Formula & System & Method & Remark & Final-state energy relative to the isolated neutral site and gas-phase H2 [eV] \\
\hline
an O vacancy near the interface of amorphous HfO2 on monolayer WS2 & 3.2 Å into the amorphous HfO2 from interface 1, total charge 0, reaction: among the atoms of the O vacancy + H2, a step that breaks Hf-H and forms Hf-H & HSE06+D3(BJ) & one path at one site in one model; not checked against measurements & -1.84 \\